Formula; Symmetry; Functional; Result
K2Ba(CO3)2; R-3m; r²SCAN + SOC; "spin-orbit-induced spin splitting in the valence band 0.00 meV; α (VB spin splitting) 0.00 eV Å; CB spin splitting 0.00 meV; k-linear conduction-band spin-splitting coefficient 0.00 eV Å"
(H3O)SbF6; I213; r²SCAN + SOC; "spin-orbit-induced spin splitting in the valence band 0.00 meV; CB spin splitting 0.00 meV"
4H-cadmium bromide; -; r²SCAN + SOC; "spin-orbit-induced spin splitting in the valence band 0.00 meV; CB spin splitting 0.00 meV"
Bi2OSe2; P4/nmm; r²SCAN + SOC; "spin-orbit-induced spin splitting in the valence band 0.00 meV; α (VB spin splitting) 0.00 eV Å; CB spin splitting 0.00 meV; k-linear conduction-band spin-splitting coefficient 0.00 eV Å"
RhSbSe3; Pnma; r²SCAN + SOC; "spin-orbit-induced spin splitting in the valence band 0.00 meV; α (VB spin splitting) 0.00 eV Å; CB spin splitting 0.00 meV; k-linear conduction-band spin-splitting coefficient 0.00 eV Å"
MgSbF5; P21/c; r²SCAN + SOC; "spin-orbit-induced spin splitting in the valence band 0.00 meV; α (VB spin splitting) 0.00 eV Å; CB spin splitting 0.00 meV; k-linear conduction-band spin-splitting coefficient 0.00 eV Å"
Na(ClO2)F2; Cmcm; r²SCAN + SOC; "spin-orbit-induced spin splitting in the valence band 0.00 meV; α (VB spin splitting) 0.00 eV Å; CB spin splitting 0.00 meV; k-linear conduction-band spin-splitting coefficient 0.00 eV Å"
Na3PbF7; Cm; r²SCAN + SOC; "spin-orbit-induced spin splitting in the valence band 0.00 meV; CB spin splitting 0.00 meV"